With ωB97M-V//ωB97X-D3(BJ), we obtain for electron-impact ion-pair formation from gas-phase ZnCl(O2CH) yielding ZnCl⁻ and rearranged O2CH⁺ (remark: not checked against measurements) a thermodynamic threshold energy at 0 K of 9.74 eV.
Calculations on the gas-phase reaction Rh(iPr-amd)(CO)2 + NH3 → Rh(NH2)(CO)2 + HiPr-amd (iPr-amd: N,N'-diisopropylacetamidinato) with ωB97M(2)//PBE0-D3(BJ) (remark: not checked against measurements) yield a molar enthalpy of reaction, Δ_rH_m, at 298 K of 156.1 kJ/mol.
Calculations on the reaction CH2CH* + O* → CH2C* + OH* on W(110) with harmonic transition-state theory on RPBE//rev-vdW-DF2 yield a log10 of the forward reaction rate per site in s⁻¹ at unit coverages and 200 °C of -3.5, a log10 of the forward reaction rate per site in s⁻¹ at unit coverages and 300 °C of -0.5, a log10 of the forward reaction rate per site in s⁻¹ at unit coverages and 400 °C of 1.5 and a base-10 logarithm of the per-site reverse rate constant in s⁻¹ at 300 °C and unit coverages of 8.8.
Calculations on an added hydrogen atom in amorphous Pd78Cu6Si16 (for 50% equilibrium filling of the most stable site under ideal H2 gas, averaged over the simulated samples) with PBEsol on rescaled r2SCAN geometries (remark: the same calculation in r2SCAN missed its lab check on diffusion barriers; leaves out a cell whose lowest site has an imaginary mode; a learned potential made the glass) yield a log₁₀ P (gas pressure P in bar) at 25 °C of -9.4, a log₁₀ P (gas pressure P in bar) at 100 °C of -6.2 and a log₁₀ P (gas pressure P in bar) at 400 °C of -0.5.
Calculations on the gas-phase protolysis RuCp2 + HCOOH → Ru(HCOO)Cp + CpH with ωB97M-V//ωB97X-D3(BJ) (remark: this method missed its lab check on transition metals' reaction enthalpies) yield a H(products) − H(reactants) at 298 K of 195.1 kJ/mol, a Gibbs free energy of reaction at 100 °C and 1 bar of 176.4 kJ/mol, a Gibbs free energy of reaction at 200 °C and 1 bar of 171.8 kJ/mol, a Gibbs free energy of reaction at 300 °C and 1 bar of 167.3 kJ/mol and a Gibbs free energy of reaction at 400 °C and 1 bar of 163.0 kJ/mol.
Calculations on gaseous N(OH)⁻ (doublet, anion of: hydroxonitrogen) with ωB97X-D3(BJ) (remark: more diffuse functions might bind the anion more; the ion is at best metastable) yield a ZPVE of 0.357 eV.
Calculations on a single molybdenum adatom on rhodium (111) subjected to 1.5% in-plane biaxial compression with r2SCAN+rVV10 (remark: this method missed its lab check on metal adatoms; the slab's magnetism may be an artefact) yield an adatom adsorption energy E_ads (gas-phase atom as zero, negative if bound) of -4.389 eV.
Calculations on the gas-phase reaction Cr(CO)5(py) → Cr(CO)4(py) + CO (py: pyridine) with ωB97M(2)//PBE0-D3(BJ) (remark: this method missed its lab check) yield a bond strength as the dissociation enthalpy at T = 298 K of 161.1 kJ/mol.
Calculations on the reaction Ti(HCl)NCl2* → TiNCl2* + HCl* on N/Ti-terminated TiN(100) with harmonic transition-state theory on optB88-vdW//rev-vdW-DF2 (remark: the same calculation in rev-vdW-DF2 missed its lab check on barriers; a bond is so stretched that an adsorbate may be little more than its pieces; freeing the products takes more than this barrier; a reactant or product has no intact minimum) yield a lg(k_fwd/s⁻¹) at 200 °C of 11.9, a lg(k_fwd/s⁻¹) at 300 °C of 12.1 and a lg(k_fwd/s⁻¹) at 400 °C of 12.2.
With LAK on r2SCAN geometries, we obtain for β-Ga2O3 (space group C2/m) doped with 9.5×10²⁰ cm⁻³ Nb substituting for 2.5% of the Ga (neutral dopant in a periodic supercell, site coordinated by 6 O, undoped r2SCAN lattice parameters, Cs site symmetry, without SOC) (remark: not checked against measurements; dopant states pin the Fermi level, so the carrier count is an estimate) a calculated VBM-referenced mean energy of the in-gap impurity band (IB) for majority spin of 3.07 eV, a calculated in-gap impurity band minimum above the VBM (majority spin) of 3.06 eV, a calculated majority-spin in-gap impurity band maximum above the valence band edge of 3.07 eV, an occupied fraction of the impurity-derived majority-spin gap states of 100 %, a Nb site-projected character of the majority-spin impurity band (IB) within the bandgap of 80 % and a combined contribution of the sites adjacent to the Nb dopant to the spin-majority defect band in the gap of 9 %.
With LAK on r2SCAN+rVV10 geometries, we obtain for As-doped 2H-MoSe2 (P63/mmc, 6.25% of Se sites substituted, 2.0×10²¹ cm⁻³) (layered bulk, neutral dopants in a periodic supercell, undoped r2SCAN+rVV10 lattice parameters, without SOC) (remark: not checked against measurements) a rigid-band Fermi energy measured downward from the valence band edge of the dopant-free host at matched hole density of 0.464 eV and a g(EF) of the undoped host in the rigid-band model at equal hole concentration of 1.3e+22 per eV per cm³.
With hybrid DFT (HSE06), we obtain for the complex formed by a N substitutional on O and an interstitial H atom in monoclinic gallium oxide (charge +1, spin 1/2, on the O site with 3 Ga at a mean 1.87 Å, about C1 symmetry, nucleus: Ga with 5 O at 1.95 to 2.11 Å and 1 N at 1.96 Å, 1.96 Å from the atom with the most spin) (remark: this charge is never the stable one; the isotropic part lacks core polarization) a principal value of A(⁶⁹Ga) closest to zero of -102 MHz, a ⁶⁹Ga principal hyperfine coupling constant (second largest in magnitude) of -107 MHz and a largest-magnitude principal value of the ⁶⁹Ga hyperfine tensor of -109 MHz.
Calculations on a substitutional fluorine impurity (F_O) in amorphous In-Ga-Zn-O of composition In:Ga:Zn = 2:1:1 (mean across sites) with DFT (r2SCAN) (remark: a learned potential made the glass; not checked against measurements; some sites trap no further electrons; some of its traps are shallow in r2SCAN, and may ionise in a larger cell) yield a (+/-) transition level below the conduction band of -1.00 eV.
Calculations on a Si atom (in C5H13OSi; bonded to O and 2 C, and to O of the surface) of the adsorbed product of the step O-SiMe2(NMe2)* + iPrOH → O-SiMe2(OiPr)* + HNMe2 (earlier: SiMe2(NMe2)2 binds at O-H and loses NMe2 as HNMe2) on α-cristobalite SiO2(101) with 4.9 single silanols per nm² (coverage 0.61 per nm²) with PBEsol ΔSCF on r2SCAN+rVV10 geometries (remark: not checked against measurements; the product may have lower forms) yield a Si 2p3/2 XPS peak shift in binding energy, referenced to the Si site bonded to 2 N and 2 C in SiMe2(NMe2)2 gas of 1.56 eV.
Calculations on a free pair of neutral tantalum and thallium atoms (lowest electronic state found, head-on collision, vs. center-of-mass energy) with scalar-relativistic CCSD(T) (remark: not checked against measurements; lacks spin-orbit coupling, which matters here) yield a distance of closest approach r0 at E = 1 eV of 2.206 Å, a distance of closest approach r0 at E = 3 eV of 2.066 Å, a distance of closest approach r0 at E = 10 eV of 1.837 Å, a distance of closest approach r0 at E = 30 eV of 1.579 Å and a distance of closest approach r0 at E = 100 eV of 1.278 Å.
Calculations on a kink in a close-packed, triangular-microfaceted step of type B bounding the (111) terrace of copper (space group Fm-3m) (non-reconstructed (17 19 9) vicinal model, 11.4 Å between kinks, 7.3 Å terraces) with r2SCAN+rVV10 on rescaled PBEsol geometries (remark: this method missed its lab check; not converged with the slab's thickness or the k-mesh) yield an E_kink of 148 meV, a mean thermal kink spacing x0 (independent-kink estimate, 25 °C) of 40 nm, a mean thermal kink spacing x0 (independent-kink estimate, 200 °C) of 5.0 nm and a mean thermal kink spacing x0 (independent-kink estimate, 400 °C) of 1.9 nm.
With transition-state theory on optB88-vdW//r2SCAN+rVV10, we obtain for the reaction Hf(NEtMe)4 → C12H31HfN4* + H* (by C-H scission; Hf(NEtMe)4 = tetrakis(ethylmethylamido)hafnium) at a full inhibitor layer of acetylacetone (enol) (bound by Hacac → C5H7O2* + ½ H2; 2.5 per nm²), less one molecule per cell, on bare Ru(0001) (1.57 nm² cell, gas at 10 Pa) (remark: not checked against measurements; with estimated vibrations) a log10 of the forward rate constant from the adsorbed state (s⁻¹) at 250 °C of 3.9.
Calculations on the reaction TaH* + H* → Ta* + H2* on N-terminated ε-TaN(10-11) with harmonic transition-state theory on rev-vdW-DF2 (remark: this method missed its lab check on barriers; probably too high; no saddle, and the path may rise further; a reactant or product has no intact minimum) yield a log10 of the forward reaction rate per site in s⁻¹ at unit coverages and 200 °C of -5.4, a log10 of the forward reaction rate per site in s⁻¹ at unit coverages and 300 °C of -1.5 and a log10 of the forward reaction rate per site in s⁻¹ at unit coverages and 400 °C of 1.3.
With LAK, we obtain for TiNiSi-type SnPtLa (r2SCAN-relaxed structure, b < a < c) a ⟨vF⟩ of 3.99 ×10⁵ m/s.
Calculations on gaseous LiBr⁻ (doublet, anion of: lithium bromide) with ωB97X-D3(BJ) yield a ZPVE of 0.028 eV and a harmonic vibrational frequency of 445 cm⁻¹.
With rev-vdW-DF2, we obtain for Al(Me-amd)(CH3CH(CH2)CH3)2 on the mixed Al/Sc termination of Al3Sc(111) (Me-amd: N,N'-dimethylacetamidinate) a shortest bond from adsorbate Al to surface Al of 2.84 Å, a shortest Al-Sc distance (adsorbate Al, surface Sc) of 3.10 Å, a shortest N-Al distance (adsorbate N, surface Al) of 2.01 Å, a shortest N-Sc distance (adsorbate N, surface Sc) of 2.43 Å, a longest intra-adsorbate Al-C bond length of 2.03 Å and a r_max(C–C), adsorbate-internal bonds of 1.54 Å.
With ωB97M-V//ωB97X-D3(BJ), we obtain for the gas-phase reaction Si(OCH3)3(CH2CH2CH3) + Si(O)(OSiH3)3 → Si(OCH3)3(CH2CH2CH2) + Si(OH)(OSiH3)3 (second reactant: a molecular model of a non-bridging oxygen, which is an Si-O radical; surface modeled: silica) (remark: not checked against measurements) a ΔH‡(298 K) relative to separated reactants on the doublet surface of -29.4 kJ/mol.
Calculations on a Fe substitutional on Ti in anatase titanium dioxide (charge +2, spin 2, about Cs symmetry, nucleus: O with 1 Fe at 1.86 Å and 2 Ti at 1.99 to 2.01 Å, 1.86 Å from the atom with the most spin) with DD-PBE0 on HSE06 geometries (remark: a lower, rearranged state exists) yield a ¹⁷O A_iso of -2.60 MHz, an A_dip(¹⁷O) (A∥ = A_iso + 2A_dip) of -4.92 MHz, an e²qQ/h for ¹⁷O of -4.20 MHz and a ∫(ρ↑ − ρ↓) dV over the atom's Voronoi cell of 0.060 electrons.
With detailed balance with unit sticking on optB88-vdW//rev-vdW-DF2, we obtain for cyclo[CH2CH2CH2CHCH] on Ni-terminated δ-Ni2Si(100) (axes b < a < c) (remark: the same calculation in rev-vdW-DF2 missed its lab check on binding energies) a log10(k_des/s⁻¹) at 200 °C of 1.5, a log10(k_des/s⁻¹) at 300 °C of 4.2 and a log10(k_des/s⁻¹) at 400 °C of 6.1.
Calculations on Ta at the Σ9 (221)[1-10] symmetric tilt grain boundary in bcc Mo (substituting on the most compressed Mo site, one solute atom per 0.89 nm²) with DFT (r2SCAN) (remark: this method missed its lab check) yield an E_seg relative to a substitutional site in bulk Mo (negative if bound) of 0.70 eV.
With DFT (PBEsol), we obtain for Pbca-HfO2 (antipolar orthorhombic polymorph) (pinned to the (101) surface mesh of the polar phase at -2% biaxial strain, own lowest-energy film orientation) (remark: not checked against measurements) an energy relative to the polar o-phase (Pca2_1) film of -25.6 meV per formula unit.
Calculations on the aqueous deprotonation step [BF2(OH)2]⁻ → [BOF2(OH)]²⁻ + H⁺ with ωB97M-V/SMD//B3LYP-D4 with no outer waters and a literature proton hydration energy (remark: this method missed its lab check; the method's mean absolute error on like measurements is 4.1 log units) yield an acid dissociation constant (pKa) at 25 °C of 27.3 and a standard reaction free energy ΔG° at 25 °C of 155.8 kJ/mol.
Calculations on an O atom (bonded to 1 In and 2 Ga at 1.86 to 2.20 Å) in amorphous mixed oxide of indium, gallium and zinc in the atomic proportions 2:2:1 (defect-free quenched configuration #2) with LAK on r2SCAN geometries (remark: such values missed their lab check; a learned potential made the glass; the sign means little, as η is near 1) yield a C_Q (e²qQ/h) of ¹⁷O of -2.30 MHz.
Calculations on the reaction Br* + H* → HBr(g) (recombinative desorption) at two neighbouring atoms of a step's edge (Si-Br and Si-H) on otherwise H-covered Si(001)-(2×1) with SB steps (nonrebonded) (A = 4.73 nm² per surface cell) with RPBE//r2SCAN+rVV10 (remark: not checked against measurements; its electronic state is in doubt) yield a reaction energy to the separated products of 2.53 eV.
Calculations on ion-pair production in the gas phase (e + C2F3 → C2F2⁺ + F⁻ + e) (parent molecule: trifluorovinyl radical) with ωB97M-V//ωB97X-D3(BJ) (remark: not checked against measurements) yield a thermodynamic threshold energy at 0 K of 10.71 eV.
Calculations on the gas-phase reaction HfCp2Cl2 → HfCp2Cl + Cl with PBE0-D3(BJ) (remark: not checked against measurements) yield a 298 K enthalpy of reaction of 444.1 kJ/mol and a ΔS_reaction (T = 298 K, P = 1 bar) of 139 J/(mol K).
With DD-r2SCAN, we obtain for the complex formed by a F substitutional on O and a N substitutional on O in alpha-alumina (space group R-3c) (lowest formation energy configuration for each q) (remark: the pair may not be bound; its two charges lie on unlike sites or axes; not checked against measurements) a (2+/+) double donor level above the valence band of 1.67 eV, a pressure coefficient of ε(+2/+1) − EV of -12 meV/GPa and a rate of change with pressure of EC − ET for the (+2/+1) level of 63 meV/GPa.